clean α-Al₂O₃(0001) surface, ligand transfer O* + Hhfac → O-H* + hfac*, which hands hfac to a top Al atom (originally bonded to 3 O), surface area of 1.37 nm² per cell
functional: r2SCAN+rVV10
ΔE_ZPE for the reaction, from isolated reactants to product: 0.00 eV

beta-silicon nitride, Hᵢ, total magnetization (μB): 0 for q = +1, 1 for q = 0, metastable minimum for q = +1
functional: HISS
remark: one charge is never the lowest (negative U)
mass-weighted atomic displacement between the relaxed +1 and 0 charge states: 1.91 amu^½ Å
largest atomic displacement between the +1 and 0 charge states: 1.18 Å

the gas-phase dissociative electron attachment e⁻ + BMe(OtBu) → B(OtBu) + CH3⁻
functional: r2SCAN-D4//ωB97X-D3(BJ)
remark: not checked against measurements
0 K thermochemical threshold energy: 2.63 eV

CF + F⁺ + 2e⁻ channel in the electron ionization of gas-phase CF₂
functional: B2GP-PLYP-D3(BJ)//ωB97X-D3(BJ)
remark: this method's mean absolute error is over its lab check's limit
0 K thermochemical threshold energy: 22.56 eV

InGaZnO₄ in a low-density amorphous state at 5.53 g/cm³, Zn atom (neighbours O at 1.87, 1.95 and 2.19 Å; H at 1.69 Å; nearest metal Ga at 2.91 Å; 1.69 Å from the defect) at an O vacancy holding one H (charge -1; as H on metal; the missing O was bonded to 1 Ga and 3 Zn; nearest metals Zn at 2.0 Å, Ga at 2.2 Å, Zn at 2.5 Å, Zn at 2.5 Å and Zn at 2.7 Å)
functional: LAK ΔSCF on r2SCAN geometries
remark: not checked against measurements; a learned potential made the glass; it may ionize in a larger cell; metals trap two of the electrons, and in HSE06 such forms are almost never as stable as charge +1; without the cell's charged background, about 0.2 eV higher per unit of positive charge
EB(Zn 2p) − ⟨EB(Zn 2p, defect-free film)⟩: 0.44 eV

clean TiN (100) facet, reaction TiCl4 → TiCl3* + Cl* at a full inhibitor layer of acetylacetone (enol) (bound by Hacac → C5H7O2* + ½ H2; 3.4 per nm²), surface cell area 1.78 nm², p = 10 Pa
functional: transition-state theory on rev-vdW-DF2//r2SCAN+rVV10
remark: not checked against measurements; the adsorbed precursor is ionized, so this holds only at about one per cell; the product can fall back, so it assumes a further step that takes 1 s; with estimated vibrations
log10 of the net turnover frequency in s⁻¹ at 150 °C, neglecting competing reactions: -15.5
log10 of the net turnover frequency in s⁻¹ at 250 °C, neglecting competing reactions: -15.1
log10 of the net turnover frequency in s⁻¹ at 350 °C, neglecting competing reactions: -14.8

bond scission in Al(CH₃)₃* to give Al(CH₃)₂* and CH₃* on the Al₃Sc(111) slab terminated by Al and Sc and precovered with scandium at 10.3 atoms/nm², in-plane cell area 1.16 nm²
functional: r2SCAN+rVV10//rev-vdW-DF2
remark: the same calculation in rev-vdW-DF2 missed its lab check on clean surfaces' barriers; the surface itself rearranges; may include the slab's own magnetism; the program warned about an electronic state; the barrier may be too high, as the path starts above the reactants' lowest state
activation barrier relative to the adsorbed reactant: 0.59 eV

cobalt (Co) (Fm3̄m), Hᵢ, ferromagnetic state, most favorable site, H–Co coordination number 6
functional: RPBE
remark: rough, from a coarse k-mesh
relaxation volume: 1.5 Å³

Si(100)(2×1)-H, one H atop each dimer atom, etch step (*Si)2(*SiH)SiF + HCl(g) → (*Si)2SiClF + *SiH2 (HCl breaking the Si-Si dimer bond), surface area of 1.18 nm² per cell
functional: HSE06-D3(BJ)//r2SCAN+rVV10
remark: r2SCAN+rVV10 missed its lab check on barriers
intrinsic activation energy (relative to the adsorbed reactant): 1.47 eV
transition state energy with respect to the separated reactants: 1.22 eV
reverse activation barrier, Ea,rev: 2.28 eV
overall energy barrier (largest energy rise from any state to any later state): 1.47 eV

a-In–Ga–Zn–O with cation ratio In:Ga:Zn = 10:1:1, In atom (bonded to 6 O at 2.12 to 2.42 Å), non-defective cell, melt-quench realization 4
functional: r2SCAN meta-GGA
remark: such values missed their lab check, which had only other elements; a learned potential made the glass
¹¹⁵In C_Q: 172 MHz
ηQ: 0.70

ZrAl (Cmcm), randomly distributed Zr_Al substitutional defects, 6.2 defects per 100 lattice sites, i.e. 12% of the Al sublattice, static lattice, directionally averaged
functional: r2SCAN + Kubo-Greenwood on PBEsol geometries
remark: not checked against measurements
residual electrical resistivity: 135 μΩ cm
concentration-normalised residual resistivity of the defects: 22 μΩ cm per % of sites

the gas-phase reaction InMe3(NH3) → InMe3 + NH3
functional: CCSD(T)//PBE0-D3(BJ)
reaction enthalpy for bond cleavage at 298 K: 61.3 kJ/mol